Computed values

compound	case	method	remark	⁷¹Ga C_Q [MHz]	quadrupole asymmetry parameter η
amorphous InGaZnO4 of low density (4.75 g/cm³)	Ga atom (bonded to 4 O; 3.92 Å from the defect) at an O vacancy (charge 0; the missing O was bonded to 1 Ga and 2 Zn; nearest metals Ga at 1.5 Å, Zn at 1.7 Å, Zn at 2.8 Å, In at 3.1 Å and Ga at 3.6 Å)	DFT (r2SCAN)	such values missed their lab check; a learned potential made the glass	32.3	0.37